Computed values

ordered Ni₂Ge₀.₅Si₀.₅ in P4mm by r²SCAN => formation energy -0.35 eV/atom
Cu₃Ti₃NbO₁₂ in R3̄ by r²SCAN => nearest neighbours (Cu–O) 1.90 Å, nearest neighbours (Ti–O) 1.96 Å, nearest neighbours (Nb–O) 1.98 Å
Lu6Zn23 in Fm-3m by r²SCAN => field gradient Vzz (Lu) 16.0 ×10²¹ V/m², field gradient's asymmetry (Lu) 0.00, quadrupole coupling size (Lu) 1353 MHz, highest NQR line (Lu) 290 MHz
Tl₂PbGeBr₆ in P2₁/c by r²SCAN+rVV10 => calculated band gap 1.95 eV
double perovskite NiMnSc₂O₆ by r²SCAN+U => quadrupole coupling size (Mn) 15.9 MHz, highest NQR line (Mn) 4.70 MHz, field gradient Vzz (Sc) -4.58 ×10²¹ V/m², field gradient's asymmetry (Sc) 0.85, quadrupole coupling size (Sc) 24.4 MHz, highest NQR line (Sc) 4.81 MHz
AcS in Fm3̄m by r²SCAN+rVV10 => volume 28.0 Å³/atom
Y₄Ni₂InSi₄ in C2/m by r²SCAN => field gradient Vzz (Ni) -2.22 ×10²¹ V/m², field gradient's asymmetry (Ni) 0.81, quadrupole coupling size (Ni) 8.72 MHz, highest NQR line (Ni) 4.81 MHz, field gradient Vzz (In) -8.72 ×10²¹ V/m², field gradient's asymmetry (In) 0.54
Cu₃NbTeSe₃ in R3m by r²SCAN => elastic constant (C11) 66.9 GPa, elastic constant (C12) 18.9 GPa, elastic constant (C13) 25.0 GPa, elastic constant (C33) 69.4 GPa, elastic constant (C44) 28.7 GPa, elastic constant (C14) 3.4 GPa
MgNi₄Al₃ in R3̄m by r²SCAN => calculated band gap 0.00 eV
Mg₂As in I4/mmm by r²SCAN (remark: metallic, and in good metals electrons carry most of the heat) => bulk over shear modulus 1.66, longitudinal sound speed 5.60 km/s, transverse sound speed 3.24 km/s, mean sound speed 3.60 km/s, Debye temperature 397 K, minimum lattice thermal conductivity 0.93 W/(m K)
CaCr₂(PO₄)₂ in P1̄ by r²SCAN+U => bulk modulus 82 GPa
LaPt₂Zn₉ in I4₁/amd by r²SCAN => resistivity times mean free path along worst axis 22.3 ×10⁻¹⁶ Ω m²
Ca₂Ag₂Sn in C2/c by r²SCAN => plasma frequency 2.16 eV, rms Fermi velocity 4.35 ×10⁵ m/s, resistivity times mean free path 49.4 ×10⁻¹⁶ Ω m², lowest plasma frequency 1.86 eV, highest plasma frequency 2.51 eV, resistivity times mean free path along best axis 39.6 ×10⁻¹⁶ Ω m²
Fr₂AmCl₆ in I4/mmm by r²SCAN+rVV10 => volume 32.9 Å³/atom
PdGeSe₃ in C2/m by r²SCAN+rVV10 => elastic constant (C46) 2.7 GPa
Y₃GaC in Imma by r²SCAN => mean Bader charge (Y) 1.60 e, mean Bader charge (Ga) -2.40 e, mean Bader charge (C) -2.41 e
Sr₂Pd₄AlGe₃ in P4̄m2 by r²SCAN => mean Bader charge (Sr) 1.40 e, mean Bader charge (Pd) -1.00 e, mean Bader charge (Al) 1.46 e, mean Bader charge (Ge) -0.08 e
LaCo₃O₆ in C2/m by r²SCAN+U => electron effective mass 1.50 m_e
Ti₂BC in Cmcm by r²SCAN => states at the Fermi level per eV per atom of its element (Ti 3d) 0.58, states at the Fermi level per eV per atom of its element (B 2p) 0.090, states at the Fermi level per eV per atom of its element (C 2p) 0.13
BaCuScTe₂Se in Cmcm by r²SCAN+rVV10 => distance to the next valence band 0.08 eV
Ca2CuAuN in P21/m by r²SCAN => volume 19.6 Å³/atom
Mg3Ag3Zn2Ga in P-62m by r²SCAN => absorption of a small sphere in water (400 to 700 nm) 10 μm²/μm³, absorption of a small sphere in water (700 to 1350 nm) 3.5 μm²/μm³
CaNbO₃ in P1̄ by HSE => calculated least direct gap 1.88 eV, calculated band gap with spin-orbit coupling 1.88 eV
Ge₃As₂P in C2/m by r²SCAN+rVV10 => electron mass (at 15° from the normal to the ab plane) 0.29 m_e, electron mass (along b) 0.37 m_e, electron mass (at 15° from a) 0.70 m_e
TiRhCu in C2/c by r²SCAN => mean Bader charge (Ti) 1.46 e, mean Bader charge (Rh) -1.12 e, mean Bader charge (Cu) -0.34 e
LiVO(PO4)·2H2O in Cmce by r²SCAN+U => nearest neighbours (H–O) 0.97 Å, nearest neighbours (P–O) 1.53 Å, nearest neighbours (V–O) 1.58 Å, nearest neighbours (Li–O) 2.01 Å
AuSi₂As₄ in I4̄2m by r²SCAN => colour CIELAB (L*) 72, colour CIELAB (a*) -2, colour CIELAB (b*) 6, colour CIELAB (C*) 7
Rb₄OBr₂ in I4/mmm by r²SCAN+rVV10 => hole mass (in the ab plane) 0.94 m_e
Cs₂CuF₄ in Cmce by r²SCAN => effective density of valence states at 300 K 8.1e+20 per cm³, distance to the next valence band of its spin 0.08 eV, distance to the valence top of the other spin 0.11 eV
Na2CuMnCl6 in P1 by r²SCAN+U => volume 24.5 Å³/atom
Tm₄Ni₁₃C₄ in Cmmm by r²SCAN => nearest neighbours (C–C) 1.36 Å, nearest neighbours (Ni–C) 1.85 Å, nearest neighbours (Ni–Ni) 2.38 Å, nearest neighbours (Tm–Ni) 2.60 Å
Y₄Te₃S₄ in C2/m by r²SCAN+rVV10 => electron effective mass 0.41 m_e